DFT results

In3AlP2As2 (space group C2), neutral Cu interstitial, 32-atom cell
functional: HSE06 hybrid DFT
theoretical maximum gap around the Fermi energy: 1.236 eV
theoretical energy of the lowest unoccupied state relative to the highest occupied state: 0.000 eV

Sc2MnGe2 (space group P4/mbm, No. 127), (100) face, film thickness 6.5 Å
functional: HISS
remark: not the ground state; doubtful: it includes the strain energy of another functional's geometry
specific surface energy: 1.56 J/m2